Relaxed structures from a DFT study of the In vacancy at the In core of the Lomer edge dislocation in InP (F-43m)

They can include metastable forms and reference structures, such as a clean host or a free molecule. Learned potentials proposed many of the starting structures, and made any amorphous part.

The defect in the dipole's cell (In279P280, charge +1), relaxed in r2SCAN:
559
Lattice="20.6708 -20.9767 -2.0937 20.6722 20.9767 2.0832 0 0 16.707" pbc="T T T"
P 11.122 -5.486 -0.245
P 7.046 -5.224 -0.175
In 8.959 -6.824 -0.08
In 12.287 -1.411 -0.127
In 20.7 -18.763 -0.005
P 22.857 -17.258 -0.002
P 18.727 -17.207 -0.004
In 21.272 -12.782 -0.003
In 25.404 -12.813 -0.002
In 17.219 -12.657 0.004
In 13.136 -12.452 -0.001
P 27.559 -11.353 -0.006
P 23.356 -11.27 -0.004
P 19.292 -11.21 0
P 11.026 -11.1 0
P 15.242 -11.109 0.01
In 13.167 -6.947 -0.043
In 17.257 -6.874 0.011
In 21.221 -6.744 -0.007
In 25.365 -6.735 -0.007
In 29.587 -6.652 -0.007
In 33.813 -6.653 -0.008
P 15.179 -5.481 0.032
P 19.144 -5.223 -0.007
P 23.245 -5.219 -0.007
P 27.419 -5.172 -0.007
P 35.982 -5.177 -0.009
P 31.698 -5.061 -0.007
In 16.26 -0.855 0
In 1.552 -0.766 -0.001
In 5.67 -0.827 -0.004
In 20.451 -0.763 -0.005
In 24.674 -0.729 -0.006
In 38.695 -0.735 -0.011
In 28.961 -0.642 -0.008
In 34.416 -0.646 -0.01
P 8.958 -8.233 2.023
In 10.997 -4.131 1.988
P 9.055 -2.574 1.966
P 12.944 -2.586 2.041
In 25.649 14.271 2.014
P 20.224 -20.206 2.084
In 23.125 -15.788 2.086
In 19.004 -15.745 2.087
P 21.114 -14.253 2.087
P 25.296 -14.336 2.079
P 17.118 -14.083 2.093
In 19.313 -9.77 2.093
In 23.373 -9.767 2.085
In 27.554 -9.802 2.083
In 11.014 -9.672 2.068
In 15.213 -9.681 2.081
P 13.111 -8.299 2.074
P 17.287 -8.272 2.103
P 25.457 -8.258 2.082
P 21.322 -8.223 2.083
P 29.626 -8.209 2.081
In 7.057 -4.033 2.053
In 14.976 -4.013 2.079
In 18.897 -3.764 2.084
In 23.014 -3.734 2.083
In 27.261 -3.659 2.081
In 36.124 -3.663 2.08
In 31.693 -3.509 2.081
P 5.255 -2.283 2.081
P 16.778 -2.278 2.083
P 20.874 -2.214 2.083
P 25.043 -2.2 2.082
P 38.337 -2.206 2.078
P 29.362 -2.111 2.081
P 34.021 -2.114 2.08
In 8.524 1.947 2.063
In 13.491 1.944 2.056
In 4.207 2.183 2.093
In 17.82 2.175 2.079
In 22.008 2.22 2.082
In 26.099 2.258 2.083
In 37.281 2.253 2.079
In 29.913 2.766 2.081
In 33.466 2.76 2.08
P 11.011 3.185 2.077
P 6.482 3.57 2.069
P 15.544 3.557 2.062
P 19.843 3.713 2.079
P 23.982 3.776 2.082
P 27.806 4.079 2.082
P 35.574 4.074 2.081
P 31.692 4.477 2.082
In 8.948 8.005 2.089
In 13.101 8.004 2.086
In 17.319 8.164 2.083
In 21.467 8.219 2.081
In 25.517 8.344 2.083
In 29.585 8.527 2.082
P 11.025 9.602 2.087
P 15.164 9.622 2.084
P 19.37 9.711 2.082
P 23.449 9.798 2.076
P 27.497 9.892 2.085
In 17.376 14.243 2.084
In 21.55 14.249 2.08
P 19.502 15.754 2.081
P 23.629 15.771 2.074
P 11.015 -5.506 4.12
In 9.642 -1.252 4.128
In 23.471 11.277 4.143
In 27.532 11.346 4.14
P 25.496 12.809 4.106
In 20.7 -18.763 4.173
P 22.862 -17.266 4.171
P 18.726 -17.209 4.175
In 21.266 -12.778 4.175
In 25.408 -12.825 4.171
In 17.198 -12.636 4.174
In 13.122 -12.433 4.17
P 27.559 -11.358 4.17
P 23.358 -11.276 4.171
P 19.285 -11.207 4.181
P 11.016 -11.067 4.164
P 15.221 -11.08 4.173
In 8.949 -6.9 4.164
In 13.085 -6.897 4.168
In 17.19 -6.824 4.171
In 21.206 -6.742 4.17
In 25.36 -6.736 4.17
In 29.583 -6.653 4.169
In 33.804 -6.655 4.168
P 6.934 -5.418 4.161
P 15.107 -5.424 4.169
P 19.128 -5.225 4.171
P 23.238 -5.223 4.17
P 27.416 -5.174 4.169
P 35.97 -5.178 4.167
P 31.693 -5.061 4.168
In 12.379 -1.251 4.163
In 5.706 -0.86 4.171
In 1.558 -0.767 4.177
In 16.32 -0.845 4.176
In 20.479 -0.76 4.173
In 24.686 -0.728 4.172
In 38.695 -0.734 4.167
In 28.966 -0.642 4.17
In 34.416 -0.645 4.168
P 7.931 0.588 4.165
P 14.092 0.591 4.166
P 3.747 0.733 4.175
P 18.288 0.738 4.171
P 22.485 0.778 4.173
P 26.698 0.837 4.172
P 36.683 0.832 4.168
P 30.572 1.384 4.17
P 32.806 1.381 4.17
In 11.019 4.786 4.173
In 6.668 5.07 4.167
In 15.373 5.067 4.159
In 19.593 5.194 4.168
In 23.716 5.245 4.172
In 27.695 5.515 4.171
In 35.689 5.507 4.171
In 31.692 5.829 4.171
P 8.923 6.428 4.172
P 13.12 6.425 4.17
P 17.419 6.639 4.164
P 21.606 6.735 4.167
P 25.601 6.912 4.172
P 29.589 7.142 4.174
P 33.798 7.139 4.173
In 11.027 11.165 4.176
In 15.175 11.174 4.173
In 19.365 11.215 4.171
P 17.274 12.718 4.171
P 13.1 12.766 4.174
P 21.417 12.764 4.165
In 19.697 17.237 4.172
In 23.815 17.221 4.173
P 21.829 18.758 4.171
In 21.472 8.225 6.25
In 25.526 8.369 6.248
P 23.451 9.814 6.236
P 27.501 9.932 6.234
In 25.529 14.156 6.246
P 20.224 -20.21 6.259
In 23.124 -15.79 6.256
In 18.994 -15.738 6.26
P 21.111 -14.256 6.258
P 25.294 -14.336 6.262
P 17.108 -14.072 6.261
In 23.367 -9.766 6.256
In 27.55 -9.802 6.256
In 11.019 -9.677 6.262
In 15.207 -9.674 6.261
In 19.293 -9.748 6.26
P 8.929 -8.294 6.262
P 13.109 -8.294 6.263
P 25.452 -8.258 6.257
P 17.266 -8.242 6.261
P 21.316 -8.221 6.258
P 29.622 -8.21 6.256
In 11.009 -4.13 6.265
In 7.055 -4.007 6.258
In 14.984 -4.013 6.263
In 18.904 -3.762 6.26
In 23.019 -3.737 6.259
In 27.263 -3.661 6.258
In 36.121 -3.665 6.256
In 31.692 -3.51 6.257
P 9.067 -2.573 6.267
P 12.963 -2.589 6.266
P 5.241 -2.282 6.263
P 16.791 -2.279 6.261
P 20.884 -2.216 6.26
P 25.047 -2.203 6.259
P 38.335 -2.207 6.255
P 29.363 -2.112 6.258
P 34.02 -2.116 6.256
In 8.512 1.975 6.265
In 13.529 1.986 6.263
In 4.211 2.171 6.264
In 17.837 2.183 6.262
In 22.017 2.226 6.262
In 26.103 2.262 6.261
In 37.279 2.253 6.257
In 29.913 2.768 6.259
In 33.465 2.762 6.26
P 11.02 3.187 6.263
P 6.471 3.583 6.264
P 15.575 3.588 6.262
P 19.857 3.725 6.262
P 23.989 3.784 6.264
P 27.808 4.085 6.262
P 35.572 4.076 6.261
P 31.691 4.48 6.261
In 8.947 7.997 6.263
In 13.102 7.995 6.262
In 17.314 8.15 6.259
In 29.582 8.549 6.252
P 11.025 9.595 6.262
P 15.162 9.617 6.26
P 19.364 9.704 6.257
In 17.357 14.237 6.26
In 21.511 14.236 6.259
P 19.475 15.751 6.26
P 23.585 15.75 6.256
In 20.699 -18.765 8.346
P 22.857 -17.26 8.344
P 18.725 -17.21 8.345
In 21.264 -12.779 8.342
In 25.399 -12.812 8.342
In 17.196 -12.635 8.348
P 27.555 -11.353 8.345
P 23.35 -11.269 8.345
P 19.283 -11.207 8.339
In 21.205 -6.743 8.348
In 25.359 -6.737 8.346
In 29.583 -6.653 8.345
In 33.804 -6.655 8.344
P 19.128 -5.226 8.349
P 23.237 -5.224 8.348
P 27.415 -5.175 8.346
P 35.97 -5.178 8.344
P 31.693 -5.062 8.345
In 16.319 -0.846 8.348
In 20.478 -0.762 8.348
In 24.686 -0.73 8.347
In 38.695 -0.736 8.344
In 28.965 -0.644 8.346
In 34.415 -0.647 8.345
P 22.484 0.775 8.348
P 26.697 0.836 8.348
P 36.683 0.829 8.344
P 30.571 1.382 8.345
P 32.804 1.377 8.345
In 23.724 5.264 8.348
In 27.694 5.528 8.346
In 35.679 5.518 8.345
In 31.685 5.841 8.345
P 21.613 6.753 8.349
P 25.608 6.939 8.347
P 29.585 7.162 8.346
P 33.788 7.155 8.345
In 11.023 11.164 8.349
In 15.167 11.171 8.348
In 19.349 11.21 8.347
In 23.426 11.235 8.345
In 27.503 11.306 8.346
P 17.262 12.715 8.348
P 25.448 12.743 8.344
P 13.094 12.765 8.349
P 21.397 12.756 8.347
In 19.693 17.236 8.348
In 23.806 17.206 8.347
P 21.827 18.755 8.347
In 13.121 -12.432 8.353
P 11.016 -11.066 8.36
P 15.22 -11.079 8.35
In 8.949 -6.901 8.36
In 13.084 -6.897 8.358
In 17.189 -6.823 8.352
P 11.014 -5.507 8.409
P 6.933 -5.42 8.354
P 15.106 -5.423 8.358
In 9.64 -1.253 8.41
In 12.377 -1.252 8.37
In 5.706 -0.861 8.357
In 1.559 -0.769 8.352
P 7.93 0.588 8.363
P 14.09 0.59 8.36
P 3.748 0.732 8.353
P 18.287 0.737 8.351
In 11.019 4.787 8.353
In 6.668 5.069 8.363
In 15.375 5.068 8.365
In 19.601 5.204 8.352
P 8.923 6.428 8.354
P 13.12 6.426 8.354
P 17.421 6.642 8.357
P 20.219 -20.207 10.436
In 23.121 -15.786 10.431
In 19.001 -15.745 10.431
P 21.109 -14.251 10.432
P 25.281 -14.319 10.431
P 17.115 -14.082 10.428
In 19.312 -9.771 10.428
In 23.371 -9.765 10.434
In 27.552 -9.8 10.434
In 15.211 -9.68 10.443
P 17.286 -8.272 10.419
P 25.455 -8.257 10.435
P 21.319 -8.222 10.437
P 29.624 -8.208 10.434
In 14.971 -4.01 10.448
In 18.894 -3.764 10.437
In 23.013 -3.736 10.435
In 27.26 -3.66 10.434
In 36.123 -3.664 10.433
In 31.692 -3.51 10.434
P 5.257 -2.284 10.446
P 16.776 -2.278 10.44
P 20.873 -2.216 10.438
P 25.042 -2.202 10.436
P 38.337 -2.208 10.432
P 29.361 -2.112 10.435
P 34.021 -2.116 10.433
In 4.208 2.183 10.435
In 17.821 2.178 10.441
In 22.009 2.224 10.434
In 26.098 2.261 10.434
In 37.278 2.253 10.43
In 29.91 2.768 10.431
In 33.463 2.761 10.432
P 11.012 3.185 10.448
P 19.844 3.718 10.439
P 23.983 3.782 10.432
P 27.804 4.084 10.43
P 35.57 4.075 10.429
P 31.689 4.479 10.429
In 8.945 8.006 10.437
In 13.1 8.004 10.438
In 17.32 8.165 10.44
In 21.474 8.228 10.446
In 25.527 8.369 10.445
In 29.582 8.55 10.439
P 11.023 9.602 10.439
P 15.163 9.622 10.439
P 19.37 9.712 10.441
In 17.357 14.237 10.437
In 21.51 14.236 10.436
In 25.527 14.155 10.442
P 19.474 15.75 10.437
P 23.584 15.75 10.438
In 11.014 -9.672 10.456
P 13.109 -8.296 10.454
P 8.958 -8.234 10.501
In 10.994 -4.129 10.541
In 7.059 -4.036 10.46
P 12.94 -2.583 10.495
In 8.526 1.942 10.468
In 13.49 1.944 10.47
P 6.484 3.567 10.458
P 15.543 3.557 10.462
P 23.452 9.815 10.455
P 27.502 9.933 10.458
P 9.052 -2.574 10.57
In 20.694 -18.762 12.524
P 22.848 -17.253 12.523
P 18.722 -17.205 12.523
In 21.271 -12.782 12.523
In 25.403 -12.812 12.523
In 17.219 -12.657 12.518
In 13.136 -12.452 12.524
P 27.557 -11.351 12.523
P 23.355 -11.269 12.523
P 19.292 -11.21 12.521
P 11.025 -11.1 12.524
P 15.241 -11.109 12.513
In 17.254 -6.875 12.512
In 21.219 -6.744 12.527
In 25.364 -6.736 12.524
In 29.587 -6.652 12.523
In 33.812 -6.653 12.522
P 15.176 -5.481 12.494
P 19.142 -5.224 12.527
P 23.244 -5.22 12.525
P 27.418 -5.173 12.524
P 35.981 -5.177 12.522
P 31.698 -5.061 12.522
In 16.252 -0.854 12.521
In 1.552 -0.767 12.529
In 5.673 -0.822 12.529
In 20.449 -0.761 12.523
In 24.672 -0.728 12.523
In 38.694 -0.735 12.52
In 28.96 -0.642 12.522
In 34.415 -0.646 12.521
P 18.236 0.72 12.53
P 3.718 0.758 12.523
P 22.462 0.772 12.523
P 26.688 0.835 12.522
P 36.681 0.831 12.519
P 30.568 1.384 12.52
P 32.802 1.379 12.52
In 11.012 4.803 12.527
In 6.653 5.098 12.523
In 15.374 5.087 12.529
In 19.591 5.198 12.527
In 23.714 5.246 12.523
In 27.693 5.515 12.521
In 35.687 5.507 12.518
In 31.691 5.829 12.519
P 8.916 6.441 12.527
P 13.116 6.436 12.528
P 17.422 6.65 12.529
P 21.605 6.737 12.528
P 25.6 6.912 12.52
P 29.588 7.143 12.518
P 33.796 7.14 12.516
In 11.026 11.168 12.527
In 15.174 11.177 12.527
In 19.366 11.219 12.528
In 23.469 11.276 12.548
P 17.273 12.719 12.528
P 13.099 12.768 12.527
P 21.418 12.767 12.531
In 19.697 17.236 12.525
In 23.817 17.22 12.521
P 21.829 18.757 12.524
In 13.162 -6.943 12.571
In 8.959 -6.827 12.605
P 7.943 0.542 12.572
P 13.949 0.492 12.578
In 27.532 11.345 12.552
P 25.494 12.805 12.58
P 7.037 -5.238 12.681
In 12.251 -1.404 12.656
P 11.117 -5.481 12.779
In 9.463 -1.472 12.886
P 20.22 -20.206 14.612
In 23.122 -15.787 14.615
In 19.001 -15.744 14.614
P 21.111 -14.251 14.614
P 25.282 -14.319 14.615
P 17.117 -14.079 14.614
In 19.322 -9.773 14.614
In 23.378 -9.768 14.613
In 27.556 -9.801 14.613
In 11.027 -9.709 14.616
In 15.265 -9.738 14.615
P 13.158 -8.386 14.616
P 8.938 -8.33 14.617
P 17.298 -8.272 14.615
P 25.459 -8.257 14.612
P 21.329 -8.225 14.614
P 29.627 -8.208 14.612
P 10.993 -4.23 14.624
In 15.027 -4.159 14.617
In 18.854 -3.763 14.613
In 22.995 -3.734 14.612
In 27.254 -3.658 14.611
In 36.136 -3.663 14.61
In 7.582 -3.499 14.592
In 31.695 -3.51 14.611
P 12.809 -3.002 14.615
P 5.349 -2.264 14.615
P 16.694 -2.294 14.614
P 20.839 -2.218 14.612
P 25.028 -2.202 14.612
P 38.358 -2.21 14.609
P 29.358 -2.112 14.611
P 34.028 -2.117 14.61
In 8.467 2.013 14.612
In 13.482 2.001 14.613
In 4.194 2.186 14.617
In 17.812 2.179 14.613
In 22.004 2.221 14.612
In 26.096 2.258 14.611
In 37.278 2.253 14.608
In 29.911 2.765 14.61
In 33.463 2.76 14.609
P 10.992 3.208 14.616
P 6.441 3.616 14.616
P 15.548 3.579 14.615
P 19.839 3.714 14.613
P 23.979 3.775 14.611
P 27.804 4.079 14.609
P 35.571 4.074 14.608
P 31.689 4.477 14.609
In 8.946 8.008 14.616
In 13.1 8.007 14.616
In 17.319 8.167 14.615
In 21.467 8.22 14.614
In 25.516 8.345 14.61
In 29.585 8.527 14.61
P 11.024 9.604 14.616
P 15.163 9.625 14.616
P 19.37 9.713 14.616
P 23.449 9.799 14.618
P 27.496 9.892 14.608
In 17.375 14.243 14.616
In 21.549 14.25 14.617
P 19.5 15.754 14.617
P 23.627 15.771 14.62
In 25.64 14.264 14.673
In 9.501 -1.42 16.401
P 13.962 0.499 16.652
P 7.933 0.553 16.661
P 18.24 0.721 16.696
P 3.72 0.758 16.711
P 22.463 0.77 16.7
P 26.689 0.834 16.7
P 36.683 0.831 16.697
P 30.57 1.383 16.699
P 32.804 1.379 16.698
In 11.012 4.803 16.704
In 6.654 5.099 16.71
In 15.374 5.086 16.701
In 19.591 5.196 16.7
In 23.715 5.245 16.7
In 27.694 5.511 16.699
In 35.691 5.506 16.698
In 31.694 5.828 16.699
P 8.917 6.441 16.706
P 13.117 6.436 16.704
P 17.422 6.649 16.701
P 21.605 6.736 16.7
P 25.601 6.91 16.699
P 29.589 7.138 16.699
P 33.8 7.138 16.698
In 11.028 11.168 16.706
In 15.175 11.178 16.704
In 19.365 11.22 16.703
In 23.45 11.258 16.701
In 27.507 11.285 16.7
P 17.274 12.721 16.703
P 13.101 12.768 16.704
P 21.416 12.768 16.702
P 25.485 12.763 16.7
In 19.732 17.245 16.702
In 23.905 17.235 16.701
P 21.884 18.75 16.701
